Simulation summary

PBEsol on r²SCAN+rVV10 geometries run on freestanding Hf0.5Zr0.5O2 membrane with (-111) faces and 6 cation layers, derived from the monoclinic P21/c polymorph, Hf and Zr alternating plane by plane, bare surfaces, 2 Sm on Hf sites and 1 O vacancy per 44 Å² lateral cell, dopants in the middle layers (remark: not checked against measurements) finished: E_sol, Sm from bixbyite Sm2O3, monoclinic HfO2 given off = 0.739 eV per Sm, magnitude of the dopant-induced change in the vacuum potential step across the slab = 0.48 eV